## monoclinic HfO$_{2}$ in No. 14, C atom occupying an O lattice site paired with an O vacancy defect (CO–VO), on O bonded to 4 Hf at 2.20 Å on average and O bonded to 3 Hf at 2.08 Å on average, magnetization 1 μB per cell at charge +1 and 0 μB per cell at charge 0
DFT-HSE06 results
remark: one charge is never the lowest (negative U); the host also self-traps holes; such energies were too low in their lab check
vertical PL energy, valence band hole captured by the defect at q = 0: 1.30 eV
vertical photoionisation energy for hole release from charge state +1: 3.37 eV